Simulation summary

Task: estimate the optB86b-vdW on r2SCAN geometries result for the In_i defect in Ta5N6 in P6_3/mcm (remark: not checked against measurements; it pushes an atom of Ta off its site).
Answer: E_sol(In) vs. bulk In 4.76 eV

Task: estimate the RPBE on r2SCAN geometries result for the Os_Al defect in Al2Pt in Fm-3m (chemical-potential range limited by precipitation of the pure elements or by vacancies forming spontaneously, without other compounds as competing phases) (remark: not checked against measurements).
Answer: Os impurity formation energy in the Pt-rich limit, referenced to bulk Os 1.27 eV and Os impurity formation energy in the Al-rich limit, referenced to bulk Os 2.59 eV

Task: estimate the RPBE on r2SCAN geometries result for Zn_i in amorphous Ta2N (starting positions at the largest voids, after relaxation, mean over sites) (remark: not checked against measurements; a learned potential made the glass; the glass settled further at some sites).
Answer: solution energy with bulk zinc as the reference state 0.30 eV

Q: What does r2SCAN+rVV10 on rescaled r2SCAN geometries give for interstitial Br in NiSi in Pnma (most stable site, Br takes a site of Si and pushes that atom out, Br next to 6 Ni and 3 Si, one Si atom moved from its own site to a site of Ni, host Ni displaced off the lattice sites, Br taken from Br2 gas) (remark: not checked against measurements; the small cell strains the interstitial, raising its energy)?
A: The dissolution energy neglecting zero-point vibrations is 5.37 eV and the heat of solution with the ZPE correction calculated in r2SCAN is 5.39 eV.

Q: What does PBEsol on r2SCAN geometries give for the La_Nb defect in Nb4N3 in I4/mmm (lowest of the nonequivalent sites, elemental-reference or zero-vacancy-energy bounds for the rich limits, equilibrium with other compounds disregarded) (remark: not checked against measurements)?
A: The La impurity formation energy in the Nb-rich limit, referenced to bulk La is 1.86 eV and the La impurity formation energy in the N-rich limit, referenced to bulk La is -0.18 eV.

Q: What does optB86b-vdW on r2SCAN geometries give for the Mg_Mo defect in Mo2N in I4_1/amd (remark: not checked against measurements; the host's order may not be its lowest; the perfect host can distort, which makes this less sure; may not be converged with the cell's size)?
A: The defect formation energy of dissolved Mg, chemical potentials fixed by bulk Mg and bulk Mo is -0.76 eV.

Q: What does DD-PBE0 on r2SCAN geometries give for Ir_i in amorphous CaMgSi2O6 (q = +1, E_F = E_g/2 above the VBM, average of the lowest-energy sites of all cells) (remark: not checked against measurements; a learned potential made the glass)?
A: The incorporation energy relative to an isolated Ir atom is -3.13 eV.

Q: What does r2SCAN+rVV10 on r2SCAN geometries give for Mo_i in amorphous Y2O3 (q = +5, E_F = E_g/2 above the VBM, average of the lowest-energy sites of all cells) (remark: not checked against measurements; a learned potential made the glass; the glass settled further in some cells)?
A: The solution energy with bulk molybdenum as the reference state is 1.34 eV and the incorporation energy relative to an isolated Mo atom is -4.64 eV.

Q: What does r2SCAN+rVV10 on rescaled r2SCAN geometries give for Cl trapped at a vacancy of Ni in Ni2Si in Pnma (lowest of the inequivalent Ni sites, Cl coordinated by 8 Ni, one Si atom relocated from its own site to an Ni site, vacancy formation included, Cl from Cl2 gas, removed Ni referenced to the pure element) (remark: not checked against measurements)?
A: The dissolution energy neglecting zero-point vibrations is 4.77 eV and the heat of solution with the ZPE correction calculated in r2SCAN is 4.79 eV.

Task: estimate the PBEsol on r2SCAN geometries result for the Sn_Pd defect in Pd2Si in P-62m (lowest of the nonequivalent sites, elemental-reference or zero-vacancy-energy bounds for the rich limits, equilibrium with other compounds disregarded) (remark: not checked against measurements).
Answer: Sn impurity formation energy in the Pd-rich limit, referenced to bulk Sn 1.57 eV and Sn impurity formation energy in the Si-rich limit, referenced to bulk Sn 0.42 eV

Q: What does RPBE on r2SCAN geometries give for the Ge_C defect in HfC in Fm-3m (remark: not checked against measurements)?
A: The defect formation energy of dissolved Ge, carbon chemical potential from diamond, Ge from its bulk is 3.38 eV.

Q: What does r2SCAN+rVV10 give for one NH3 molecule in SiOₓ (amorphous, x = 1.75, cell formula Si40O70) (most stable site in a single supercell, center 2.44 Å from the nearest unperturbed host atom, shortest guest–host distance d(N–Si) = 2.13 Å) (remark: not checked against measurements; the glass is a bond-switching model)?
A: The ΔE_sol (free gas → dissolved state, negative if exothermic) is -0.74 eV and the zero-point vibrational energy (ZPVE) correction to the solution energy is 0.14 eV.

Task: estimate the PBEsol on r2SCAN geometries result for the Pd_i defect in TaSi2 in P6_222 (remark: not checked against measurements).
Answer: E_sol(Pd) vs. bulk Pd 3.03 eV

Q: What does DFT (r2SCAN) give for N trapped at a vacancy of Al in Al3Nb in I4/mmm (energetically preferred Al site, 3 Al and 2 Nb around N, vacancy creation energy counted, N supplied by NH3 giving off H2, removed Al transferred to its elemental reservoir) (remark: not checked against measurements)?
A: The dissolution energy neglecting zero-point vibrations is 2.77 eV and the E_sol (with ZPE) is 2.35 eV.

Task: estimate the RPBE on r2SCAN geometries result for the Sn_C defect in W2C in P-31m (lowest of the nonequivalent sites, elemental-reference or zero-vacancy-energy bounds for the rich limits, equilibrium with other compounds disregarded) (remark: not checked against measurements).
Answer: Sn impurity formation energy in the W-rich limit, referenced to bulk Sn 7.28 eV and Sn impurity formation energy in the C-rich limit, referenced to bulk Sn 7.38 eV

Task: estimate the RPBE on r2SCAN geometries result for Na_i in amorphous W64B20N16 (starting positions at the largest voids, after relaxation, mean over sites) (remark: not checked against measurements; a learned potential made the glass).
Answer: solution energy with bulk sodium as the reference state 2.79 eV

Q: What does DFT (r2SCAN) give for the Cd_Al defect in Al in Fm-3m (remark: not checked against measurements)?
A: The E_sol(Cd) vs. bulk Cd is 0.75 eV.

Q: What does DFT (r2SCAN) give for an extra Au atom in amorphous InGaZnO4 (charge +3, Fermi level at mid-gap, mean over cells' lowest sites) (remark: not checked against measurements; a learned potential made the glass)?
A: The solution energy with bulk gold as the reference state is 1.49 eV and the incorporation energy relative to an isolated Au atom is -1.94 eV.

Task: estimate the optB86b-vdW on r2SCAN geometries result for the Os_i defect in WC in P-6m2 (remark: not checked against measurements).
Answer: E_sol(Os) vs. bulk Os 11.80 eV

Q: What does DFT (r2SCAN) give for the Ni_W defect in W in Pm-3n (energetically preferred site among the inequivalent ones) (remark: not checked against measurements)?
A: The E_sol(Ni) vs. bulk Ni is 0.66 eV.

Task: estimate the DFT (r2SCAN) result for the I_i defect in TiSi2 in Cmcm (energetically most favorable site, I from gaseous I2 dislodges Si and takes its place, 6 Ti and 9 Si around I, host Si moved off regular sites) (remark: not checked against measurements; the lowest interstitial has a host atom off its site, which may take a high barrier to reach; the small cell strains the interstitial, raising its energy).
Answer: dissolution energy neglecting zero-point vibrations 8.73 eV and E_sol (with ZPE) 8.75 eV

Task: estimate the DFT (r2SCAN) result for the In_Ti defect in TiB2 in P6/mmm (chemical-potential range limited by precipitation of the pure elements or by vacancies forming spontaneously, without other compounds as competing phases) (remark: not checked against measurements; may not be converged with the cell's size).
Answer: In impurity formation energy in the Ti-rich limit, referenced to bulk In 6.91 eV and In impurity formation energy in the B-rich limit, referenced to bulk In 3.55 eV

Q: What does RPBE on r2SCAN geometries give for the Si_i defect in NbB2 in P6/mmm (remark: not checked against measurements; it pushes an atom of B off its site)?
A: The E_sol(Si) vs. bulk Si is 7.44 eV.

Q: What does PBEsol on r2SCAN geometries give for a-SiO2 (low density) containing one interstitial Rh atom (charge 0 e, most stable site in each amorphous cell, cell-averaged) (remark: not checked against measurements; the glass is a bond-switching model)?
A: The solution energy with bulk rhodium as the reference state is 4.30 eV and the incorporation energy relative to an isolated Rh atom is -2.37 eV.

Q: What does r2SCAN+rVV10 on rescaled r2SCAN geometries give for interstitial N in Ti2AlC in P63/mmc (most stable site, N next to 3 Al and 2 Ti, N taken from NH3 with release of H2) (remark: not checked against measurements)?
A: The dissolution energy neglecting zero-point vibrations is -0.59 eV and the heat of solution with the ZPE correction calculated in r2SCAN is -1.02 eV.

Q: What does r2SCAN on rescaled RPBE geometries give for S trapped at a vacancy in Co in Fm-3m (ferromagnetic, S coordinated by 12 Co, including the vacancy formation energy, referenced to H2S with H2 released) (remark: not checked against measurements; this functional tends to overestimate metals' moments)?
A: The dissolution energy neglecting zero-point vibrations is 1.39 eV.

Q: What does DFT (r2SCAN) give for Ir on Ru's site in RuSi in Pm-3m (rich limits set by the pure elements or spontaneous vacancies, ignoring other compounds) (remark: not checked against measurements)?
A: The Ir impurity formation energy in the Ru-rich limit, referenced to bulk Ir is -0.47 eV and the Ir impurity formation energy in the Si-rich limit, referenced to bulk Ir is -0.74 eV.

Q: What does HSE06 on r2SCAN geometries give for Ru_i in amorphous TiSi2O6 (q = +2, E_F = E_g/2 above the VBM, average of the lowest-energy sites of all cells) (remark: not checked against measurements; a learned potential made the glass)?
A: The incorporation energy relative to an isolated Ru atom is -3.70 eV.

Task: estimate the optB86b-vdW on r2SCAN geometries result for V on Si's site in NbSi2 in P6222 (remark: not checked against measurements).
Answer: defect formation energy of dissolved V, chemical potentials fixed by bulk V and bulk Si 1.53 eV

Q: What does optB86b-vdW on r2SCAN geometries give for Cu on Au's site in AuAl2 in Fm-3m (rich limits set by the pure elements or spontaneous vacancies, ignoring other compounds) (remark: not checked against measurements)?
A: The Cu impurity formation energy in the Au-rich limit, referenced to bulk Cu is 0.82 eV and the Cu impurity formation energy in the Al-rich limit, referenced to bulk Cu is -0.50 eV.

Task: estimate the HSE06 on r2SCAN geometries result for an extra Rh atom in amorphous GeS2 (charge +1, Fermi level at mid-gap, mean over cells' lowest sites) (remark: not checked against measurements; a learned potential made the glass; the guest binds to a flaw of the glass in some cells; the glass settled further in some cells).
Answer: incorporation energy relative to an isolated Rh atom -4.64 eV

Q: What does DFT (r2SCAN) give for the Be_Si defect in RhSi in Pnma (remark: not checked against measurements)?
A: The defect formation energy of dissolved Be, chemical potentials fixed by bulk Be and bulk Si is 1.16 eV.